Relaxed structures from a DFT study of these cases, among others:
- the reaction 1/2 O2(g) → O(surface) on Ge(100)-(2×1), with one Cl on each dimer atom, after adsorbing 0.8 O per nm²
- the reaction O(g) → O(surface) on Ge(100)-(2×1), with one Cl on each dimer atom, after adsorbing 0.8 O per nm²
- the reaction H2O(g) → O(surface) + H2(g) on Ge(100)-(2×1), with one Cl on each dimer atom, after adsorbing 0.8 O per nm²
- the removal of one surface atom as GeCl(g) on Ge(100)-(2×1), with one Cl on each dimer atom, after adsorbing 0.8 O per nm²
- the removal of one surface atom as GeO(g) on Ge(100)-(2×1), with one Cl on each dimer atom, after adsorbing 0.8 O per nm²
- the reaction 1/2 O2(g) → O(surface) on Ge(100)-(2×1), with one Cl on each dimer atom, after adsorbing 1.6 O per nm²
- the reaction O(g) → O(surface) on Ge(100)-(2×1), with one Cl on each dimer atom, after adsorbing 1.6 O per nm²
- the reaction H2O(g) → O(surface) + H2(g) on Ge(100)-(2×1), with one Cl on each dimer atom, after adsorbing 1.6 O per nm²

They can include metastable forms and reference structures, such as a clean host or a free molecule. Learned potentials proposed many of the starting structures, and made any amorphous part.

The surface at one coverage (Cl8Ge56H16O), relaxed in r2SCAN+rVV10 with the first 32 atoms held:
81
Lattice="11.3135 0 0 0 11.3135 0 0 0 31" pbc="T T F"
H 3.676 0.848 2.005
H 9.331 0.846 2
H 4.809 1.98 2.005
H 10.467 1.982 2
H 0.846 3.674 2
H 6.505 3.676 2.005
H 1.982 4.811 2
H 7.637 4.809 2.005
H 3.674 6.503 2
H 9.333 6.505 2.005
H 4.811 7.639 2
H 10.465 7.637 2.005
H 0.848 9.333 2.005
H 6.503 9.331 2
H 1.98 10.465 2.005
H 7.639 10.467 2
Ge 2.828 0 2.937
Ge 8.485 0 2.937
Ge 0 2.828 2.937
Ge 5.657 2.828 2.937
Ge 2.828 5.657 2.937
Ge 8.485 5.657 2.937
Ge 0 8.485 2.937
Ge 5.657 8.485 2.937
Ge 1.414 1.414 4.351
Ge 7.071 1.414 4.351
Ge 4.243 4.243 4.351
Ge 9.899 4.243 4.351
Ge 1.414 7.071 4.351
Ge 7.071 7.071 4.351
Ge 4.243 9.899 4.351
Ge 9.899 9.899 4.351
Ge 11.298 0.013 5.754
Ge 2.811 2.845 5.759
Ge 8.5 2.816 5.754
Ge 0.023 5.634 5.756
Ge 5.644 5.672 5.754
Ge 2.841 8.47 5.755
Ge 8.462 8.509 5.756
Ge 5.673 11.297 5.759
Ge 4.243 1.415 7.101
Ge 7.075 4.247 7.103
Ge 9.9 7.072 7.078
Ge 1.411 9.897 7.104
Ge 9.9 1.415 7.217
Ge 1.417 4.24 7.243
Ge 4.243 7.072 7.217
Ge 7.068 9.903 7.243
Ge 2.828 0.001 8.478
Ge 5.658 2.831 8.477
Ge 8.498 5.672 8.466
Ge 11.3 8.473 8.466
Ge 8.49 0.018 8.676
Ge 11.308 2.813 8.676
Ge 2.845 5.663 8.676
Ge 5.64 8.482 8.677
Ge 1.47 1.357 10.015
Ge 7.015 1.474 10.015
Ge 4.301 4.188 10.015
Ge 9.824 4.276 9.976
Ge 7.103 6.997 9.976
Ge 1.383 7.148 9.976
Ge 9.974 9.869 9.976
Ge 4.184 9.957 10.015
Ge 5.128 0.531 11.252
Ge 3.356 2.302 11.253
Ge 7.96 3.353 11.264
Ge 6.179 5.133 11.265
Ge 11.049 5.923 11.29
Ge 8.749 8.223 11.291
Ge 2.306 9.012 11.264
Ge 0.524 10.793 11.265
O 9.901 7.074 12.006
Cl 0.658 5.001 12.985
Cl 7.828 9.143 12.986
Cl 5.492 0.171 13.337
Cl 2.997 2.663 13.338
Cl 8.528 2.853 13.274
Cl 5.68 5.7 13.275
Cl 2.807 8.447 13.275
Cl 11.274 11.293 13.276

A gas (GeO), relaxed in r2SCAN+rVV10:
2
GeO
Ge 0 0.007 -0.81
O 0 -0.007 0.81

The surface at one coverage (Cl8Ge56H16O2), relaxed in r2SCAN+rVV10 with the first 32 atoms held:
82
Lattice="11.3135 0 0 0 11.3135 0 0 0 31" pbc="T T F"
H 3.676 0.848 2.005
H 9.331 0.846 2
H 4.809 1.98 2.005
H 10.467 1.982 2
H 0.846 3.674 2
H 6.505 3.676 2.005
H 1.982 4.811 2
H 7.637 4.809 2.005
H 3.674 6.503 2
H 9.333 6.505 2.005
H 4.811 7.639 2
H 10.465 7.637 2.005
H 0.848 9.333 2.005
H 6.503 9.331 2
H 1.98 10.465 2.005
H 7.639 10.467 2
Ge 2.828 0 2.937
Ge 8.485 0 2.937
Ge 0 2.828 2.937
Ge 5.657 2.828 2.937
Ge 2.828 5.657 2.937
Ge 8.485 5.657 2.937
Ge 0 8.485 2.937
Ge 5.657 8.485 2.937
Ge 1.414 1.414 4.351
Ge 7.071 1.414 4.351
Ge 4.243 4.243 4.351
Ge 9.899 4.243 4.351
Ge 1.414 7.071 4.351
Ge 7.071 7.071 4.351
Ge 4.243 9.899 4.351
Ge 9.899 9.899 4.351
Ge 11.302 0.013 5.757
Ge 2.814 2.847 5.755
Ge 8.499 2.81 5.755
Ge 0.011 5.645 5.757
Ge 5.638 5.671 5.755
Ge 2.841 8.474 5.757
Ge 8.472 8.496 5.757
Ge 5.675 11.3 5.755
Ge 4.249 1.421 7.098
Ge 7.066 4.238 7.099
Ge 9.897 7.069 7.115
Ge 1.417 9.903 7.114
Ge 9.9 1.412 7.218
Ge 1.414 4.247 7.218
Ge 4.239 7.072 7.218
Ge 7.074 9.9 7.218
Ge 2.842 0.015 8.482
Ge 5.657 2.83 8.49
Ge 8.472 5.645 8.483
Ge 0.001 8.487 8.496
Ge 0 2.83 8.654
Ge 2.817 5.67 8.664
Ge 5.657 8.486 8.654
Ge 8.497 11.303 8.663
Ge 1.437 1.346 9.984
Ge 7.032 1.455 9.967
Ge 4.282 4.205 9.967
Ge 9.877 4.313 9.984
Ge 1.363 7.124 10.031
Ge 7.14 7.05 9.984
Ge 9.951 9.849 10.031
Ge 4.173 9.923 9.984
Ge 5.386 0.254 11.304
Ge 3.081 2.559 11.304
Ge 8.232 3.101 11.304
Ge 5.927 5.406 11.304
Ge 10.784 6.189 11.262
Ge 9.015 7.958 11.262
Ge 2.297 9.016 11.262
Ge 0.528 10.785 11.262
O 4.233 1.406 12.006
O 7.083 4.256 12.006
Cl 9.138 2.189 13.01
Cl 2.175 3.472 13.008
Cl 5.015 6.313 13.009
Cl 6.298 10.661 13.008
Cl 11.114 5.784 13.341
Cl 8.613 8.289 13.342
Cl 2.705 8.688 13.341
Cl 0.203 11.194 13.341

The surface at one coverage (Cl8Ge56H16O4), relaxed in r2SCAN+rVV10 with the first 32 atoms held:
84
Lattice="11.3135 0 0 0 11.3135 0 0 0 31" pbc="T T F"
H 3.676 0.848 2.005
H 9.331 0.846 2
H 4.809 1.98 2.005
H 10.467 1.982 2
H 0.846 3.674 2
H 6.505 3.676 2.005
H 1.982 4.811 2
H 7.637 4.809 2.005
H 3.674 6.503 2
H 9.333 6.505 2.005
H 4.811 7.639 2
H 10.465 7.637 2.005
H 0.848 9.333 2.005
H 6.503 9.331 2
H 1.98 10.465 2.005
H 7.639 10.467 2
Ge 2.828 0 2.937
Ge 8.485 0 2.937
Ge 0 2.828 2.937
Ge 5.657 2.828 2.937
Ge 2.828 5.657 2.937
Ge 8.485 5.657 2.937
Ge 0 8.485 2.937
Ge 5.657 8.485 2.937
Ge 1.414 1.414 4.351
Ge 7.071 1.414 4.351
Ge 4.243 4.243 4.351
Ge 9.899 4.243 4.351
Ge 1.414 7.071 4.351
Ge 7.071 7.071 4.351
Ge 4.243 9.899 4.351
Ge 9.899 9.899 4.351
Ge 0.026 5.628 5.748
Ge 2.83 8.499 5.733
Ge 11.309 0.009 5.757
Ge 2.82 2.835 5.767
Ge 8.476 2.827 5.762
Ge 5.657 5.658 5.761
Ge 8.468 8.503 5.755
Ge 5.66 11.303 5.764
Ge 4.231 1.4 7.146
Ge 4.266 7.132 7.143
Ge 9.9 7.052 7.077
Ge 1.419 9.898 7.133
Ge 9.914 1.433 7.183
Ge 7.023 4.199 7.17
Ge 1.44 4.256 7.227
Ge 7.073 9.914 7.219
Ge 8.5 5.642 8.466
Ge 0.002 8.44 8.473
Ge 8.511 0.024 8.62
Ge 5.596 2.777 8.613
Ge 11.303 2.838 8.644
Ge 2.873 5.755 8.566
Ge 2.836 11.292 8.551
Ge 5.662 8.486 8.652
Ge 9.888 9.783 9.895
Ge 1.331 1.286 9.971
Ge 9.832 4.261 9.991
Ge 4.289 4.393 10
Ge 7.095 6.97 9.953
Ge 1.382 7.088 9.963
Ge 4.222 9.916 10.043
Ge 7.113 1.435 10.057
O 2.938 3.998 11.117
O 4.404 1.795 11.292
Ge 7.968 3.364 11.29
Ge 6.209 5.14 11.287
Ge 11.071 5.875 11.317
Ge 8.727 8.166 11.256
Ge 2.533 8.732 11.337
Ge 0.148 10.951 11.269
Ge 5.388 0.313 11.369
Ge 2.749 2.32 11.626
O 9.918 7.064 11.963
O 1.391 9.919 12.006
Cl 10.456 0.55 12.919
Cl 7.824 9.081 12.96
Cl 0.538 5.004 13.102
Cl 3.383 7.831 13.073
Cl 8.368 3.065 13.376
Cl 5.86 5.582 13.351
Cl 5.487 11.274 13.476
Cl 2.372 2.116 13.703

The surface at one coverage (Cl8Ge56H16O8), relaxed in r2SCAN+rVV10 with the first 32 atoms held:
88
Lattice="11.3135 0 0 0 11.3135 0 0 0 31" pbc="T T F"
H 3.676 0.848 2.005
H 9.331 0.846 2
H 4.809 1.98 2.005
H 10.467 1.982 2
H 0.846 3.674 2
H 6.505 3.676 2.005
H 1.982 4.811 2
H 7.637 4.809 2.005
H 3.674 6.503 2
H 9.333 6.505 2.005
H 4.811 7.639 2
H 10.465 7.637 2.005
H 0.848 9.333 2.005
H 6.503 9.331 2
H 1.98 10.465 2.005
H 7.639 10.467 2
Ge 2.828 0 2.937
Ge 8.485 0 2.937
Ge 0 2.828 2.937
Ge 5.657 2.828 2.937
Ge 2.828 5.657 2.937
Ge 8.485 5.657 2.937
Ge 0 8.485 2.937
Ge 5.657 8.485 2.937
Ge 1.414 1.414 4.351
Ge 7.071 1.414 4.351
Ge 4.243 4.243 4.351
Ge 9.899 4.243 4.351
Ge 1.414 7.071 4.351
Ge 7.071 7.071 4.351
Ge 4.243 9.899 4.351
Ge 9.899 9.899 4.351
Ge 5.623 5.686 5.708
Ge 0.025 11.31 5.748
Ge 2.815 2.834 5.801
Ge 8.503 2.811 5.758
Ge 11.308 5.652 5.753
Ge 2.845 8.482 5.751
Ge 8.466 8.497 5.784
Ge 5.669 11.292 5.77
Ge 7.036 4.285 7.048
Ge 4.278 1.404 7.178
Ge 9.92 1.364 7.179
Ge 1.356 4.257 7.23
Ge 9.885 7.045 7.158
Ge 4.241 7.066 7.174
Ge 1.486 9.931 7.152
Ge 7.054 9.895 7.253
Ge 5.714 2.876 8.499
Ge 8.412 5.624 8.536
Ge 11.308 8.54 8.464
Ge 2.879 0.016 8.633
Ge 2.828 5.672 8.6
Ge 8.468 0.037 8.663
Ge 11.244 2.822 8.66
Ge 5.664 8.396 8.65
Ge 7.519 1.96 9.909
Ge 9.3 3.782 9.897
Ge 4.271 4.258 9.904
Ge 1.218 7.004 9.894
Ge 1.415 1.434 9.983
Ge 9.918 9.829 9.971
Ge 4.443 9.983 10.046
Ge 7.089 6.995 10.081
O 0.029 5.766 10.408
O 5.972 10.67 10.667
Ge 3.127 2.603 11.247
Ge 8.867 8.097 11.349
Ge 0.078 11.236 11.308
O 4.31 1.28 11.356
Ge 5.776 5.395 11.389
Ge 6.034 0.919 11.527
O 1.423 7.741 11.5
O 3.739 9.354 11.538
O 9.386 4.495 11.601
Ge 10.298 6.08 11.832
O 6.642 3.98 12.009
Ge 2.234 9.039 12.342
O 1.165 10.417 12.433
Cl 10.127 1.158 12.567
Cl 4.592 6.34 12.911
Cl 8.31 9.157 13.127
Cl 2.58 3.146 13.241
Ge 8.079 3.835 13.161
Cl 6.379 0.694 13.62
Cl 0.09 5.775 13.622
Cl 7.959 5.979 13.893
Cl 2.584 8.555 14.353

The surface at one coverage (Cl8Ge56H16O16), relaxed in r2SCAN+rVV10 with the first 32 atoms held:
96
Lattice="11.3135 0 0 0 11.3135 0 0 0 31" pbc="T T F"
H 3.676 0.848 2.005
H 9.331 0.846 2
H 4.809 1.98 2.005
H 10.467 1.982 2
H 0.846 3.674 2
H 6.505 3.676 2.005
H 1.982 4.811 2
H 7.637 4.809 2.005
H 3.674 6.503 2
H 9.333 6.505 2.005
H 4.811 7.639 2
H 10.465 7.637 2.005
H 0.848 9.333 2.005
H 6.503 9.331 2
H 1.98 10.465 2.005
H 7.639 10.467 2
Ge 2.828 0 2.937
Ge 8.485 0 2.937
Ge 0 2.828 2.937
Ge 5.657 2.828 2.937
Ge 2.828 5.657 2.937
Ge 8.485 5.657 2.937
Ge 0 8.485 2.937
Ge 5.657 8.485 2.937
Ge 1.414 1.414 4.351
Ge 7.071 1.414 4.351
Ge 4.243 4.243 4.351
Ge 9.899 4.243 4.351
Ge 1.414 7.071 4.351
Ge 7.071 7.071 4.351
Ge 4.243 9.899 4.351
Ge 9.899 9.899 4.351
Ge 2.841 2.811 5.739
Ge 8.466 2.843 5.7
Ge 2.809 8.499 5.7
Ge 8.497 8.468 5.739
Ge 5.655 0.009 5.819
Ge 5.667 5.652 5.77
Ge 11.312 5.666 5.819
Ge 0.01 11.309 5.77
Ge 9.861 1.462 7.088
Ge 4.205 7.118 7.089
Ge 4.214 1.462 7.247
Ge 1.459 4.195 7.176
Ge 7.099 4.2 7.169
Ge 9.87 7.119 7.247
Ge 1.442 9.857 7.168
Ge 7.115 9.851 7.176
Ge 11.288 2.801 8.549
Ge 2.893 5.653 8.523
Ge 8.549 11.31 8.523
Ge 8.444 5.647 8.627
Ge 5.631 8.457 8.55
Ge 2.787 11.303 8.627
Ge 5.659 2.884 8.679
Ge 0.002 8.541 8.678
Ge 0.885 0.95 9.818
Ge 6.542 6.605 9.82
Ge 6.893 1.132 9.866
Ge 4.774 4.87 9.875
Ge 1.237 6.79 9.865
Ge 10.431 10.528 9.874
Ge 10.148 4.442 9.955
Ge 4.49 10.097 9.955
O 0.074 5.595 10.449
O 5.73 11.251 10.449
O 7.704 1.594 11.369
O 2.05 7.253 11.367
O 9.743 3.703 11.519
O 4.086 9.356 11.518
O 4.43 4.912 11.623
O 10.089 10.572 11.622
O 2.394 3.079 11.914
O 8.053 8.738 11.909
Ge 1.625 1.487 12.048
Ge 7.285 7.146 12.048
O 5.139 2.275 12.242
O 10.8 7.937 12.236
O 3.047 0.511 12.414
O 8.708 6.174 12.423
Ge 3.952 3.525 12.566
Ge 9.611 9.184 12.564
Ge 6.811 2.209 12.734
Ge 1.156 7.862 12.734
Ge 8.922 4.505 12.842
Ge 3.27 10.16 12.843
O 7.302 3.864 13.014
O 1.654 9.511 13.032
Cl 0.318 1.443 13.722
Cl 5.974 7.106 13.719
Cl 7.152 1.033 14.441
Cl 1.481 6.669 14.433
Cl 3.901 3.956 14.626
Cl 9.557 9.611 14.624
Cl 9.97 4.346 14.655
Cl 4.33 10.019 14.65

The surface at one coverage (Cl8Ge56H16O24), relaxed in r2SCAN+rVV10 with the first 32 atoms held:
104
Lattice="11.3135 0 0 0 11.3135 0 0 0 31" pbc="T T F"
H 3.676 0.848 2.005
H 9.331 0.846 2
H 4.809 1.98 2.005
H 10.467 1.982 2
H 0.846 3.674 2
H 6.505 3.676 2.005
H 1.982 4.811 2
H 7.637 4.809 2.005
H 3.674 6.503 2
H 9.333 6.505 2.005
H 4.811 7.639 2
H 10.465 7.637 2.005
H 0.848 9.333 2.005
H 6.503 9.331 2
H 1.98 10.465 2.005
H 7.639 10.467 2
Ge 2.828 0 2.937
Ge 8.485 0 2.937
Ge 0 2.828 2.937
Ge 5.657 2.828 2.937
Ge 2.828 5.657 2.937
Ge 8.485 5.657 2.937
Ge 0 8.485 2.937
Ge 5.657 8.485 2.937
Ge 1.414 1.414 4.351
Ge 7.071 1.414 4.351
Ge 4.243 4.243 4.351
Ge 9.899 4.243 4.351
Ge 1.414 7.071 4.351
Ge 7.071 7.071 4.351
Ge 4.243 9.899 4.351
Ge 9.899 9.899 4.351
Ge 5.67 5.656 5.735
Ge 8.471 8.456 5.672
Ge 0.021 0.024 5.768
Ge 2.885 2.786 5.772
Ge 8.463 2.831 5.792
Ge 0.023 5.665 5.769
Ge 2.753 8.543 5.786
Ge 5.667 11.292 5.768
Ge 1.451 4.194 7.145
Ge 4.258 7.117 7.062
Ge 9.899 7.15 7.109
Ge 7.133 9.858 7.107
Ge 4.245 1.324 7.243
Ge 9.871 1.376 7.191
Ge 7.103 4.329 7.206
Ge 1.379 9.97 7.318
Ge 2.719 5.854 8.437
Ge 5.804 2.724 8.531
Ge 0.018 2.817 8.515
Ge 5.665 8.466 8.472
Ge 10.71 9.017 8.498
Ge 8.923 10.808 8.5
Ge 8.562 5.759 8.58
Ge 2.821 0.019 8.814
O 1.493 7.095 8.842
O 7.207 2.039 9.39
O 4.673 3.22 9.816
Ge 10.145 4.427 9.853
Ge 6.947 6.996 9.891
Ge 4.567 10.008 9.965
Ge 1.14 1.351 10.07
O 3.248 5.571 10.108
Ge 7.443 0.465 10.175
O 10.802 8.336 10.153
Ge 0.661 7.056 10.396
O 5.82 11.174 10.464
O 11.154 0.298 10.647
O 6.122 5.573 10.577
Ge 4.623 4.711 10.727
O 11.309 5.481 10.702
O 9.522 3.521 11.243
O 7.372 8.013 11.291
O 1.631 2.328 11.502
O 4.173 9.105 11.454
O 1.754 7.429 11.682
O 8.136 0.833 11.796
O 2.861 0.042 12.198
Ge 10.46 0.554 12.354
O 4.39 4.408 12.417
O 8.762 5.964 12.401
O 10.351 10.076 12.599
O 5.677 1.805 12.692
Ge 9.152 4.311 12.755
Ge 2.497 1.631 12.864
Ge 7.703 7.283 12.853
Ge 3.561 9.902 12.883
Ge 7.362 1.753 13.103
Ge 4.457 2.913 13.315
O 7.751 3.441 13.323
Ge 1.512 7.581 13.397
O 11.134 7.625 13.786
O 2.322 9.078 13.792
Cl 5.961 6.678 13.87
O 8.458 8.413 13.932
Ge 10.092 9.033 13.941
Cl 10.7 4.199 14.176
Cl 5.082 10.317 14.286
Cl 2.41 6.016 14.486
Cl 1.386 1.304 14.667
Cl 7.882 0.764 14.894
Cl 4.826 3.391 15.345
Cl 10.435 9.889 15.847
